Calculated properties

DFT-PBEsol run on MgMoO4 (Cmcm) finished: formation energy = -2.4 eV per atom; vs observed: MgMoO4 (C2/m): formation enthalpy = -329.9 kcal/mol (298 K)
DFT (LDA) run on W2Mo2SeSTe6 (Cm) (remark: doubtful: it includes the strain energy of another functional's geometry) finished: formation energy = -0.3 eV per atom